Within BEEF-vdW, Ga substituting for Sn (site 2 of 4) in La3Ru2Sn7 (P2/m) (1 in 14) (remark: doubtful: it includes the strain energy of another functional's geometry) is found to have a substitution energy E_sub of 0.09 eV.

Within DFT (PBEsol), a Cl dopant on a C site (ClC) in 211 MAX phase Ti2AlC (1 in 8) is found to have a substitution energy E_sub of 1.26 eV.